[hybrid DFT (HSE06)] BN in F-43m, complex of a missing B atom and H at an interstitial site, charge 0, spin 1, about C3v symmetry, nucleus: B with 4 N at 1.51 to 1.58 Å, 1.51 Å from the atom with the most spin, mean of 3 alike (remark: in a test radical the isotropic part was over 25% off the all-electron value): a_iso(¹¹B) = -8.39 MHz, axial part b of the boron-11 hyperfine tensor (where A∥ = a + 2b) = 1.08 MHz